HSE gives a substitutional Cu impurity at the C site in 4H-silicon carbide (Wyckoff 2a site, 4-fold coordinated by Si, mean neighbour distance 1.89 Å) (remark: this method missed its lab check on levels) an emission width at 300 K (hole capture at charge 0) of 0.45 eV.
ωB97M-V/C-PCM//B3LYP-D4 gives the formation of H₂O and SiF₂(OH)₂ from HF and SiF(OH)₃ in aqueous solution (1 M in pure H2O, no dissociation, no explicit solvent waters) (remark: checked against only a few measurements) a Gibbs energy of reaction at 25 °C of -26.2 kJ/mol.
transition-state theory on r²SCAN+rVV10 predicts that the reaction Si-O + HF → Si-F + H-O of one molecule with one Si-O bond in MgSiO₃ with an amorphous structure (one site chosen for a low-lying TS, bond length 1.59 Å, attacked Si neighbors: 4 O, leaving O neighbors: 1 Si + 2 Mg, angles to the bond: 90°, 135°) (remark: not checked against measurements; a learned potential made the glass; other bonds change too; the search is unsure in glasses with a metal; the highest of 2 saddles; the attacked bond doesn't fully break; counted from a lower form of the glass; no tunnelling or back reaction) has a log10 of the rate per bond in s⁻¹ (in equilibrium with the gas at 1 bar, 400 °C) of 6.3 and a log10 of the rate per bond in s⁻¹ (in equilibrium with the gas at 1 bar, 900 °C) of 6.3.
r²SCAN+rVV10 gives tBuCOOH adsorbed on amorphous Al2O3 with 7.2 OH per nm² (undissociated, 0.90 molecules/nm²) (remark: one small patch, and a learned potential made the glass; the surface is metastable, as it has a lower form) a shortest bond from adsorbate O to surface Al of 1.93 Å, a shortest hydrogen bond (O-H···O, from the adsorbate's H to the acceptor) of 1.52 Å, a largest change in O-H bond length on adsorption of 0.065 Å, a largest change in C-O bond length on adsorption of -0.051 Å and a largest change in C-C bond length on adsorption of -0.011 Å.
r²SCAN+rVV10 predicts that free-standing ZrO₂(111) (cubic P4̄3m parent phase, thickness of 5 cation layers) (after adsorption of 1 HF per 45 Å² on each of the two surfaces) (remark: not checked against measurements; the film left that phase as it relaxed, and what it became depends on the search) has an effective coordination number in cation layer 1 (counted from the surface, mean of both faces) of 6.0, an effective coordination number in cation layer 2 (counted from the surface, mean of both faces) of 6.8 and an effective coordination number in cation layer 3 (counted from the surface, mean of both faces) of 6.8.
HSE gives a Si monovacancy neighboring a substitutional Ga impurity at the Si site in zinc-blende Si₀.₅Ge₀.₅ [F4̄3m, No. 216] (ordered alloy, total magnetic moment 1 μB for q = 0 and 0 μB for q = -1) (remark: the same atoms are lower as another defect; the spin is unsure; may be a broken-symmetry spin state; such values missed their lab check) an emission width at 0 K (electron capture at charge 0) of 0.10 eV and an emission width at 0 K (hole capture at charge -1) of 0.03 eV.
r²SCAN predicts that a Zn atom (bonded to 3 O; 3.54 Å from the defect) at an O vacancy (charge 0; the missing O was bonded to 2 Ga and 1 Zn; nearest metals Ga at 1.3 Å, Zn at 1.9 Å, Ga at 2.5 Å, Ga at 3.1 Å and Zn at 3.4 Å) in glassy InGaZnO₄ (remark: not checked against measurements; a learned potential made the glass; with the core hole its sign may differ) has an initial-state Zn 1s binding-energy shift (relative to its element's mean in the defect-free film) of 0.72 eV and an initial-state Zn 1s binding-energy shift (relative to the same atom without the defect) of -0.08 eV.
DD-r²SCAN predicts that a substitutional S impurity at the O site in m-hafnium oxide (3-fold Hf-coordinated O site, mean distance 2.08 Å, total magnetic moment 1 μB for q = +1 and 0 μB for q = 0) (remark: it has rearranged away from the named sites; one charge is never the lowest (negative U); such barriers missed their lab check, and real ones can be far lower) has a classical capture barrier from the configuration-coordinate curves (electron capture at charge +1) of 1.44 eV and a Marcus capture barrier (electron capture at charge +1) of 2.16 eV.
rev-vdW-DF2//r²SCAN+rVV10 gives the reaction [C2H2N3]* + HfCl4 → Cl* + [C2H2N3]HfCl3 at a full inhibitor layer of 1,2,4-triazole (bound by triazole + OH* → C2H2N3* + H2O; 3.4 per nm²) on amorphous SiO₂ surface bearing 4.1 OH groups per nm² (1.45 nm² supercell) (remark: not checked against measurements; an unconfirmed saddle; one patch of a glass that a learned potential made; the slab has a lower form) a transition-state energy (relative to the separated reactants) of 0.42 eV and an activation barrier (from the adsorbed state) of 1.76 eV.
CCSD(T)//ωB97X-D3(BJ) gives the H⁺ + C₂HF + 2e⁻ channel in electron ionization of gaseous CHF=CH (parent molecule: 2-fluorovinyl radical) (remark: not checked against measurements) a thermochemical threshold energy at 0 K of 15.63 eV.
optB86b-vdW predicts that an antiparallel HfSe₂ bilayer undergoing an interlayer translation from the AbC AcB to the AbC BaC registry (biaxially strained by -2%, stacking written from the bottom layer up, anion sites capitalized) (remark: not checked against measurements) has a lattice constant (fixed at the lone layer's with this strain) of 3.654 Å, a 2D elastic constant C11 of one layer of 82.6 N/m and a 2D elastic constant C12 of one layer of 18.3 N/m.
ωB97X-D3(BJ) predicts that gaseous SnMeBr (name: bromo(methyl)tin) has a zero-point energy of 0.977 eV, a lowest harmonic wavenumber of 85 cm-1 and a highest harmonic wavenumber of 3155 cm-1.
r²SCAN ΔSCF on HSE06 geometries gives an O atom (bonded to 2 Si at 1.64 to 1.66 Å with an angle of 141°; 4.2 Å from the defect's centre; 0.1 Å into the Si from the interface) at a Si dangling bond (backed by three Si) (charge -1; 0.3 Å into the Si from the interface) in a stack of (001)Si/HfSiO₄ structure (remark: atoms' shifts narrowly missed their lab check; one small model of the interface; includes this model's interface dipole) a core-level O 1s binding-energy shift (relative to the mean line inside the amorphous HfSiO4 without the defect) of -0.69 eV.
LAK on r²SCAN geometries gives a Ga atom (bonded to 4 O; 3.80 Å from the defect) at an O vacancy holding two H (charge +2; as one H on metal and a hydroxyl; the missing O was bonded to 3 Ga; nearest metals Ga at 1.8 Å, Ga at 1.9 Å, Ga at 2.2 Å, Ga at 2.8 Å and Ga at 2.9 Å) in glassy Ga₂O₃ (remark: such values missed their lab check; a learned potential made the glass) a quadrupole coupling C_Q of ⁷¹Ga of -16.5 MHz.
r²SCAN-D4/SMD//B3LYP-D4 with 12 explicit outer waters predicts that the aqueous half-reaction [MoO2Cl2(OH)(H2O)]⁻ + e⁻ ⇌ [MoO2Cl2(OH)]²⁻ + H2O (remark: the method's mean absolute error on like measurements is 0.30 V) has a standard reduction potential vs SHE of -0.39 V.
r²SCAN+rVV10 gives layered hexagonal (held flat) AlN with Zn on 8.33% of the cation sites and Si on 8.33% of the cation sites (clamped to the wurtzite phase's (0001) plane at +2% biaxial strain, one quasi-random Al40Zn4Si4N48 cell) (remark: the same calculation in HSE06 missed its lab check) a calculated band gap (counting any defect levels) of 3.7 eV.
B2GP-PLYP-D3(BJ)//ωB97X-D3(BJ) predicts that the appearance of F⁺ from gaseous SiF₃O under electron impact (co-products: SiOF₂ + 2 e⁻) (remark: not checked against measurements) has a thermochemical threshold energy at 0 K of 21.50 eV.
HSE06 ΔSCF on r²SCAN+rVV10 geometries predicts that an F atom (in F3Si; bonded to Si, and to Al of the surface) of reacted SiF4 (split into F3Si (on Al and N) and F (on Al)) on AlN(101̄0) (clean surface) (surface concentration Γ = 1.08 nm⁻²) (remark: its lab check passed, but had no case like this; other products may be lower) has a core-level F 1s binding energy (from the vacuum level of the adsorbate-free surface, calibrated to one measured line) of 692.85 eV.
DD-PBE0 on HSE06 geometries gives Ta on Si's site in β-Si3N4 [P63/m] (charge 0, spin 1/2, about Cs symmetry, nucleus: N with 2 Si at 1.69 to 1.71 Å and 1 Ta at 1.94 Å, 1.94 Å from the atom with the most spin, mean of 2 alike) an isotropic ¹⁴N hyperfine coupling a of -1.73 MHz, an axial ¹⁴N hyperfine coupling b (A∥ = a + 2b) of 1.13 MHz, a quadrupole coupling eQVzz/h of ¹⁴N of 1.12 MHz and a net spin on the atom (in its Voronoi cell) of 0.039 electrons.
GGA-PBEsol predicts that polar orthorhombic (Pca21) Hf0.5Zr0.5O2 with Ca on 6.25% of the cation sites and W on 6.25% of the cation sites (stress-free, one quasi-random Hf14Zr14Ca2W2O64 cell, uniform polarization reversal with oxygen crossing the cation planes, through Pbcm) (remark: not checked against measurements) has a switching barrier of 137.5 meV per formula unit, an energy of the reversed state relative to the start, with the dopants left in place of 1.0 meV per formula unit and a spontaneous polarization (half the charge switched along c) of 67.5 μC/cm².
HSE06 ΔSCF gives a Ga atom (bonded to 4 N at 1.94 to 1.97 Å; 3.0 Å from the defect's centre; 5.9 Å into the GaN from the interface at the Ga face (0001) of GaN) at interstitial H (charge +1; 4.7 Å into the GaN from the interface at the Ga face (0001) of GaN) in a stack of SiO2 on the polar faces of GaN (remark: atoms' shifts narrowly missed their lab check; one small model of the interface) a core-level Ga 2p binding-energy shift (relative to the same atom without the defect) of 0.38 eV.
transition-state theory on r²SCAN+rVV10 predicts that the reaction HfCp2Me2 → Hf(C5H5)2Me* + Me* (HfCp2Me2 = bis(cyclopentadienyl)dimethylhafnium) at a full inhibitor layer of aniline (bound by aniline → C6H6N* + ½ H2; 2.0 per nm²), less one molecule per cell, on bare W(110) (1.48 nm² cell, gas at 10 Pa) (remark: not checked against measurements; the product can fall back, so it assumes a further step that takes 1 s; with estimated vibrations) has a log10 of the net rate per site in s⁻¹, ignoring competing reactions (150 °C) of -6.6, a log10 of the net rate per site in s⁻¹, ignoring competing reactions (250 °C) of -5.4 and a log10 of the net rate per site in s⁻¹, ignoring competing reactions (350 °C) of -4.8.
HISS gives N on O's site in amorphous In-Ga oxide (In:Ga = 3:1) (at an O site originally bonded to In at 2.15 Å, In at 2.16 Å, In at 2.17 Å, In at 2.21 Å, Fermi level at the conduction band minimum, against ½N2 and ½O2) (remark: a learned potential made the glass; not checked against measurements, and a related check on crystals missed; one site in one model; includes a lasting rearrangement of the glass) a formation energy (charge +1) of 6.85 eV.
r²SCAN+rVV10 predicts that tetragonal (P42/nmc) Hf0.5Zr0.5O2 (clamped to the polar phase's (011) plane at -3% biaxial strain, in its own lowest orientation, one quasi-random Hf16Zr16O64 cell) (remark: the tetragonal cell is distorted, and is tetragonal only on average) has an effective coordination number of Hf of 6.3, a mean bond length of Hf of 2.116 Å, an effective coordination number of Zr of 6.5, a mean bond length of Zr of 2.133 Å, an effective coordination number of O of 3.3 and a mean bond length of O of 2.127 Å.